Computed values

formula & space group & system & functional & result \\
\hline
tetragonal Al$_3$Mo$_2$Cu & P4/mmm, #123 & ε$_{biax}$ = +2% in the (001) plane & PBEsol+DMFT & largest long-lived d-shell local moment in the paramagnetic state 0.110 μB; largest instantaneous d-shell magnetic moment 1.737 μB; quasiparticle mass enhancement factor m*/m$_b$ 1.066 \\
tetragonal Fe$_2$NiPb & P4/mmm, #123 & - & PBEsol+DMFT & largest long-lived d-shell local moment in the paramagnetic state 2.310 μB; largest instantaneous d-shell magnetic moment 2.595 μB \\